Computed values

Task: estimate the rev-vdW-DF2//r2SCAN+rVV10 result for the etch reaction SnF4(s) + 4 H2(g) → SnH4(g) + 4 HF(g) of SnF4 bulk phase in I4/mmm (remark: only r2SCAN+rVV10 has a lab check's verdict).
Answer: overall reaction energy per removed atom 2.86 eV

Q: What does r2SCAN+rVV10 give for the reaction Hf* + 4 F* + 4 HBr(g) → Hf vacancy + HfBr4(g) + 4 HF(g) at a top Hf atom (originally bonded to 6 F) on amorphous form of HfOF2 (1.39 nm² cell) (remark: this method missed its lab check on which materials etch; one site of one small amorphous model)?
A: The overall reaction energy per removed atom is 3.71 eV.

Q: What does ωB97M-V//r2SCAN+rVV10 give for the reaction La* + 3 F* + 2 CH3SH(g) → La vacancy + LaF(SCH3)2(g) + 2 HF(g) at a top La atom (originally bonded to 9 F) on LaF3 (0001) (1.33 nm² cell) (remark: r2SCAN+rVV10 missed its lab check on which materials etch)?
A: The overall reaction energy per removed atom is 8.41 eV.

Q: What does ωB97M-V//r2SCAN+rVV10 give for the reaction Fe* + 3 F* + SiCl4(g) → Fe vacancy + FeF2Cl(g) + SiFCl3(g) at a top Fe atom (originally bonded to 5 F) on 5-fold site on the FeF3(01-12) surface (1.33 nm² cell) (remark: r2SCAN+rVV10 missed its lab check on which materials etch)?
A: The overall reaction energy per removed atom is 4.12 eV.

Q: What does HSE06-D3(BJ)//r2SCAN+rVV10 give for the reaction Hf* + 4 Cl* + 2 CH3COOH(g) → Hf vacancy + HfCl2(CH3COO)2(g) + 2 HCl(g) at a top Hf atom (originally bonded to 4 O and 3 Cl) on surface-chlorinated monoclinic HfO2(-111) (Cl coverage: 9.2 atoms/nm²) (1.31 nm² cell) (remark: r2SCAN+rVV10 missed its lab check on which materials etch; includes the strain of a crowded layer; may include a rearrangement of the surface)?
A: The overall reaction energy per removed atom is 1.79 eV.

Q: What does rev-vdW-DF2//r2SCAN+rVV10 give for the etch reaction NiF2(s) + 2 CH3OH(g) → Ni(OCH3)2(g) + 2 HF(g) of NiF2 bulk phase in P42/mnm (remark: only r2SCAN+rVV10 has a lab check's verdict)?
A: The overall reaction energy per removed atom is 2.42 eV.

Q: What does r2SCAN+rVV10 give for the reaction Ga* + 3 HCl(g) + THF(g) → Ga vacancy holding 3 H + GaCl3(THF)(g) at a top Ga atom (originally bonded to 3 O) on bare β-Ga2O3(010) (1.37 nm² cell) (remark: not checked against measurements; the surface is metastable, as it has a lower form)?
A: The overall reaction energy per removed atom is -5.22 eV.

Task: estimate the rev-vdW-DF2//r2SCAN+rVV10 result for the reaction Y* + 3 HCl(g) + CH3CN(g) → Y vacancy holding 3 H + YCl3(CH3CN)(g) at a top Y atom (originally bonded to 5 O) on bare bixbyite Y2O3(111) (1.94 nm² cell) (remark: not checked against measurements).
Answer: overall reaction energy per removed atom -1.39 eV

Q: What does ωB97M-V//r2SCAN+rVV10 give for the etch reaction CdF2(s) + 2 NH3(g) → CdF2(NH3)2(g) of CdF2 bulk phase in Fm-3m (remark: only r2SCAN+rVV10 has a lab check's verdict)?
A: The overall reaction energy per removed atom is 1.64 eV.

Task: estimate the r2SCAN+rVV10 result for the reaction Zr* + 4 F* + 4 CH3OH(g) → Zr(OCH3)4(g) + 4 HF(g) at the added Zr atom (originally bonded to 6 F) on β-ZrF4(100) with one added ZrF4 unit (1.54 nm² cell) (remark: this method missed its lab check on which materials etch).
Answer: overall reaction energy per removed atom 3.97 eV

Q: What does r2SCAN+rVV10 give for the etch reaction InF3(s) + 3 CH3SH(g) → In(SCH3)3(g) + 3 HF(g) of InF3 bulk phase in R-3c?
A: The overall reaction energy per removed atom is 2.66 eV.

Task: estimate the HSE06-D3(BJ)//r2SCAN+rVV10 result for the reaction Hf* + 4 F* + 2 H(Me2amd)(g) → Hf vacancy + HfF2(Me2amd)2(g) + 2 HF(g) (Me2amd = N,N'-dimethylacetamidinate) at a top Hf atom (originally bonded to 6 F; already out on the surface, 6.3 Å from its lattice site) on fluorinated monoclinic HfO2(-111) surface at a F coverage of 18.3 nm⁻² (in a rebuilt form of the surface, 1.31 nm² cell) (remark: r2SCAN+rVV10 missed its lab check on which materials etch; the surface has many rebuilt forms, and lower ones may exist; the surface is metastable, as it has a lower form).
Answer: overall reaction energy per removed atom 2.99 eV